DFT results

We ran G0W0@r²SCAN on orthorhombic perovskite ScAlO3 (gap: G0W0, wavelength: 193, thickness: 500) and found that its one-shot GW gap Eg to which the spectrum is adjusted is 7.66 eV.
When Sr6Ti4IrNbV12O48 in P-1 (gap: G0W0, wavelength: 589, thickness: 500) is calculated with G0W0@r²SCAN, the one-shot GW gap Eg to which the spectrum is adjusted is 2.43 eV.